Au2GeSe3 (Imm2, No. 44) was studied in rSCAN, where its DOS within ~0.2 eV of E_F equals 0.261 states/eV per atom. Within BEEF-vdW, the Fe-Co-Pt compound Fe2CoPt8 (C2/m, No. 12) is found to have a DOS within ~0.4 eV of E_F of 0.855 states/eV per atom, a spin polarization around the Fermi energy of -20.60 % and a largest atomic spin magnetic moment of 3.076 μB. Within rigid-ion Morse (force field), ordered Ba0.5Ca0.5Sc2O4 (F-43m, No. 216) is found to have a volume of 14.4 A^3/atom. BeCd3S2Se2 (R3m, No. 160) (on the lattice of BeZn3S2Se2) was studied in DFT-HSE06, where its theoretical E_g^dir equals 2.537 eV. the Cd-Pd-Sn-Pb compound Cd4Pd6SnPb (C2/m, No. 12) was studied in DFT-PBEsol, where its heat of formation equals -0.40 eV per atom. B19 TiPt (Pmma) (+4.5% uniaxial strain along [010]) was studied in WC, where its reflectance R at λ = 589 nm equals 50.42 %, its refractive index at a wavelength of 589 nm equals 3.406, its k (589 nm) equals 2.840, its refractive index at a wavelength of 193 nm equals 1.349 and its k (193 nm) equals 2.460. Within DFT-HSE06, CaAg2S2 (calcium silver sulfide) (P-3m1, No. 164) (at 5 GPa) is found to have a theoretical energy band gap of 1.99 eV. Mn2GeBr6 (C2/m, No. 12) was studied in PBEsol+DMFT, where its largest paramagnetic-state d-shell local moment at long times equals 4.870 μB and its maximum instantaneous local moment of a d shell equals 4.883 μB. the Co-Ni-Zn compound CoNi2Zn (P4/mmm, No. 123) was studied in MS1, where its total magnetic moment per atom equals 0.71 μ_B/atom. ordered Pd3Te0.5Se3.5 (Cm, No. 8) was studied in rev-vdW-DF2, where its DOS within ~0.4 eV of E_F equals 0.410 states/eV per atom. ordered HgAl1.5Ga0.5Te4 (C2, No. 5) was studied in PET-OMAD-S (machine-learned potential), where its volume equals 31.5 A^3/atom. Within DFT-r2SCAN, BaZn2Bi2 (I4/mmm) is found to have a DOS within ~0.2 eV of E_F of 0.238 states/eV per atom. Within optB86b-vdW, LiAuH2S2 (Pm, No. 6) is found to have a volume of 16.1 A^3/atom. Within vdW-DF2, nickel germanate (Fd-3m, No. 227) (+3% uniaxial strain along [110]) is found to have a total magnetic moment per atom of 0.57 μ_B/atom. Y3RuSn3Ge2 (yttrium ruthenium tin germanide) (P-62m, No. 189) (+0.75% uniaxial strain along [1-100]) was studied in DFT-r2SCAN, where its a-axis lattice constant equals 7.462 angstrom, its c equals 4.215 angstrom, its mass density equals 7.177 g/cm^3, its average nearest-neighbor distance equals 2.875 angstrom, its smallest first-neighbour distance of yttrium equals 3.030 angstrom and its d_max from Y to its first coordination shell equals 3.407 angstrom. Within PET-OMat-S (machine-learned potential), In2GaP3 (indium gallium phosphide) (C2/m, No. 12) is found to have a lowest optical-branch frequency at the BZ center (negative for an imaginary mode) of -28.39 cm⁻¹. Within DFT (LDA), BaAu2HfSe4 (barium gold hafnium selenide) (I222, No. 23) is found to have an electron band mass of 0.59 mₑ. ordered Sr0.5Ca0.5MoO4 (I-4, No. 82) was studied in SevenNet-l3i5 (machine-learned potential), where its volume equals 14.5 A^3/atom. the Zr-Ta-Pt compound ZrTaPt8 (Cmmm, No. 65) was studied in MACE-MPA-0 (machine-learned potential), where its K_0 equals 218 GPa. Within B1WC, hexagonal GeSb4Te7 (P-3m1) (+6.75% shear strain between [11-20] and [1-100]) (remark: doubtful) is found to have a theoretical E_g^dir of 0.454 eV. ordered Sn0.25Ge0.75Te (Pmmm, No. 47) was studied in DFT-r2SCAN, where its volume equals 28.0 A^3/atom. Within DFT-r2SCAN, the V-Rh-Cd compound V5RhCd2 (P-4m2, No. 115) is found to have a mass density of 8.160 g/cm^3, an average nearest-neighbor distance of 2.505 angstrom, an a-axis lattice constant of 4.890 angstrom, a c of 4.957 angstrom and a mean distance d_avg of the 12 nearest atoms from the Cd site of 2.746 angstrom. Within DFT-r2SCAN, TcCuF6 (technetium copper fluoride) (R-3, No. 148) (+1.5% biaxial strain in the (0001) plane) is found to have an ε_zz (z normal to the (0001) plane) of -1.142 %. Rb2CoF6 (rubidium cobalt fluoride) (Fm-3m, No. 225) (-2.4% uniaxial strain along [001]) was studied in DFT-PBEsol, where its total magnetic moment per atom equals 0.11 μ_B/atom.